Calculated properties

bare Mo(110), reaction Si(OH)(OtBu)3 → Si(OtBu)3* + OH* (Si(OH)(OtBu)3 = tris(tert-butoxy)(hydroxy)silane) at a full inhibitor layer of aniline (bound by aniline → C6H6N* + ½ H2; 2.6 per nm²), 1.54 nm² cell
functional: optB88-vdW//r²SCAN+rVV10
remark: not checked against measurements; an unconfirmed saddle; the inhibitors move aside, over an unknown barrier
apparent barrier (transition state vs. separated reactants): 2.23 eV
energy barrier with respect to the adsorbed state: 3.40 eV
change in transition-state energy on inhibition, inhibited minus uninhibited, most favourable site on each surface: 3.94 eV

amorphous SiO2 surface with an OH density of 4.1 nm⁻², reaction O-H* + HfCp(NMe2)3 → O-Hf(C5H5)(NMe2)2* + HNMe2 (HfCp(NMe2)3 = (cyclopentadienyl)tris(dimethylamido)hafnium) at a full inhibitor layer of CF3COOH (bound by CF3COOH + OH* → C2O2F3* + H2O; 3.4 per nm²), less one molecule per cell,, 1.45 nm² cell, gas at 10 Pa
functional: transition-state theory on rev-vdW-DF2//r²SCAN+rVV10
remark: not checked against measurements; one patch of a glass that a learned potential made; the slab has a lower form; with estimated vibrations
log10 of net reaction events per site per second at 150 °C, disregarding competing reactions: 3.5
log10 of net reaction events per site per second at 250 °C, disregarding competing reactions: 2.2
log10 of net reaction events per site per second at 350 °C, disregarding competing reactions: 1.3

amorphous HfO2 surface with an OH density of 6.7 nm⁻², (cyclopentadienyl)trimethoxohafnium adsorbed on a full inhibitor layer of butanethiol (bound by BuSH + OH* → C4H9S* + H2O; 3.3 per nm²), 1.19 nm² cell, gas at 10 Pa
functional: transition-state theory on rev-vdW-DF2//r²SCAN+rVV10
remark: not checked against measurements; one patch of a glass that a learned potential made; with estimated vibrations
log10 of the equilibrium site occupancy (fraction of sites) by the intact molecule at 250 °C, neglecting reactions: -9.1

bare cubic-phase TaN(100) with a distortion, reaction EtOH → OEt* + H* (by O-H scission, with the H going to the surface's N; EtOH = ethanol), 1.54 nm² cell
functional: r²SCAN+rVV10
remark: this method missed its lab check on barriers; a structure isn't fully relaxed; the ideal slab's distortion is peculiar to this cell
energy barrier with respect to the adsorbed state: 0.26 eV
apparent barrier (transition state vs. separated reactants): -1.03 eV

clean TiN (100) facet, reaction Mo(cht)(CO)3 → C10H7MoO3* + H* (by C-H scission, on the surface's metal atoms; Mo(cht)(CO)3 = tricarbonyl(cycloheptatriene)molybdenum) at a full inhibitor layer of pyridine (bound by pyridine → C5H4N* + ½ H2; 4.5 per nm²), less one molecule per cell,, 1.78 nm² cell
functional: r²SCAN+rVV10
Bader partial charge on the reacting Ti atom in the transition-state structure: 1.89 e
Bader partial charge on the reacting C atom in the transition-state structure: -0.01 e
Bader partial charge on the reacting H atom in the transition-state structure: -0.30 e

wurtzite CoO(0001) with 5.7 bridging OH per nm² (a model of cobalt's native oxide), reaction O-H* + Ru(tmm)(CO)3 → O-Ru(CO)3(tmm·H)* (Ru(tmm)(CO)3 = tricarbonyl(trimethylenemethane)ruthenium) at a full inhibitor layer of 3-hexyne (bound by hexyne + H* → C6H11*; 2.8 per nm²), 1.40 nm² cell
functional: optB88-vdW//r²SCAN+rVV10
remark: not checked against measurements; from a constrained structure, not a true saddle; this method nearly closes the oxide's gap
apparent barrier (transition state vs. separated reactants): 3.09 eV
energy barrier with respect to the adsorbed state: 3.61 eV
change in transition-state energy on inhibition, inhibited minus uninhibited, most favourable site on each surface: 2.93 eV

clean ruthenium (0001) surface, reaction MeSO3H → O3SMe* + H* (by O-H scission; MeSO3H = methanesulfonic acid), 1.01 nm² cell, gas at 10 Pa
functional: transition-state theory on rev-vdW-DF2//r²SCAN+rVV10
remark: this method missed its lab check on sticking probabilities; a lower, reacted state exists
log10 of net reaction events per site per second at 150 °C, disregarding competing reactions: 4.4
log10 of net reaction events per site per second at 250 °C, disregarding competing reactions: 4.4
log10 of net reaction events per site per second at 350 °C, disregarding competing reactions: 4.3
log10 of net reaction events per site per second at 450 °C, disregarding competing reactions: 4.3

amorphous Al2O3 surface with an OH density of 7.2 nm⁻², MoCl5 adsorbed on a full inhibitor layer of FC6H4NH2 (bound by FC6H4NH2 + OH* → C6H5NF* + H2O; 3.6 per nm²), 1.11 nm² cell
functional: r²SCAN+rVV10
remark: not checked against measurements; one patch of a glass that a learned potential made; the adsorbed precursor is ionized, so this holds only at about one per cell; the slab has a lower form
molecular E_ads, negative for exothermic adsorption: -1.19 eV

bare W(110), H2O adsorbed on a full inhibitor layer of (diethylamino)trimethylsilane (bound by SiMe3(NEt2) → SiC7H18N* + ½ H2; 2.0 per nm²), 1.48 nm² cell, gas at 10 Pa
functional: transition-state theory on optB88-vdW//r²SCAN+rVV10
remark: r2SCAN+rVV10 missed its lab check on layers' densities and losses
log10 of the equilibrium site occupancy (fraction of sites) by the intact molecule at 250 °C, neglecting reactions: -9.3

β-Si3N4(0001) with 6.0 OH and 6.0 NH per nm², carrying the product of O-H* + Ru(EtCp)(NC4H4) → O-Ru(EtCp)* + pyrrole, reaction Ru(EtCp)* + H2 → RuH(EtCp)* + H* (with that H on an atom that held the fragment), 1.50 nm² cell, gas at 10 Pa
functional: transition-state theory on ωB97M-V//r²SCAN+rVV10
remark: not checked against measurements; the product can fall back, so it assumes a further step that takes 1 s; the slab has a lower form
log10 of net reaction events per site per second at 150 °C, disregarding competing reactions: -10.0
log10 of net reaction events per site per second at 250 °C, disregarding competing reactions: -10.2
log10 of net reaction events per site per second at 350 °C, disregarding competing reactions: -10.4
log10 of net reaction events per site per second at 450 °C, disregarding competing reactions: -10.5

clean copper (111) surface, reaction HfCp2Me2 → C12H15Hf* + H* (by C-H scission; HfCp2Me2 = bis(cyclopentadienyl)dimethylhafnium), 0.88 nm² cell, gas at 10 Pa
functional: transition-state theory on rev-vdW-DF2//r²SCAN+rVV10
remark: this method missed its lab check on sticking probabilities
decadic logarithm of the rate coefficient in s⁻¹ for reaction out of the adsorbed state at 250 °C: 1.9
log10(k_−1/s⁻¹) for the reverse step at 250 °C: 5.2
log10 of the reactive sticking coefficient at 250 °C: -9.4

chlorine-passivated Si0.5Ge0.5(100)-(2×1) surface with a single Cl on every dimer atom, reaction Cl* + PH2(tBu) → PH(tBu)* + HCl (PH2(tBu) = (tert-butyl)phosphine), 1.22 nm² cell
functional: HSE06-D3(BJ)//r²SCAN+rVV10
remark: r2SCAN+rVV10 missed its lab check on barriers; a lower, reacted state exists; one random arrangement of the alloy
energy barrier with respect to the adsorbed state: 0.75 eV

native oxide of molybdenum, modeled as amorphous MoO3 with 4.1 OH per nm², reaction O-H* + MoCl5 → O-MoCl4* + HCl at a full inhibitor layer of bis(dimethylamino)dimethylsilane (bound by SiMe2(NMe2)2 + H* → SiC4H12N* + C2H7N; 2.0 per nm²), 1.46 nm² cell, gas at 10 Pa
functional: transition-state theory on rev-vdW-DF2//r²SCAN+rVV10
remark: not checked against measurements; from a constrained structure, not a true saddle; its electronic state is in doubt; one patch of a glass that a learned potential made; with estimated vibrations
log10(k_−1/s⁻¹) for the reverse step at 400 °C: 9.4
log10 of the reactive sticking coefficient at 400 °C: -4.6

Si(100)-(2×1), with one H on each dimer atom, carrying the product of Si-H* + RuCp2 → Si-Ru(C5H5)* + CpH, H2 adsorbed, 1.18 nm² cell
functional: rev-vdW-DF2//r²SCAN+rVV10
remark: not checked against measurements
molecular E_ads, negative for exothermic adsorption: -0.04 eV

hydroxylated rutile SnO2(110) carrying 4.7 terminal OH per nm² and 4.7 bridging OH per nm², reaction Ru(tmm)(CO)3 → Ru(tmm)(CO)2* + CO (Ru(tmm)(CO)3 = tricarbonyl(trimethylenemethane)ruthenium), 1.29 nm² cell, gas at 10 Pa
functional: transition-state theory on HSE06-D3(BJ)//r²SCAN+rVV10
remark: r2SCAN+rVV10 missed its lab check on sticking probabilities; sensitive to the slab's thickness; with estimated vibrations
log10 of net reaction events per site per second at 150 °C, disregarding competing reactions: -13.2
log10 of net reaction events per site per second at 250 °C, disregarding competing reactions: -10.6
log10 of net reaction events per site per second at 350 °C, disregarding competing reactions: -8.9
log10 of net reaction events per site per second at 450 °C, disregarding competing reactions: -7.6

clean platinum (111) surface, reaction Ru(acac)3 → Ru(acac)2* + acac* (Ru(acac)3 = tris(acetylacetonato)ruthenium), 1.67 nm² cell
functional: optB88-vdW//r²SCAN+rVV10
remark: r2SCAN+rVV10 missed its lab check on barriers; a higher saddle may lie on the way; its electronic state is in doubt; the saddle may be that of another motion
apparent barrier (transition state vs. separated reactants): -1.46 eV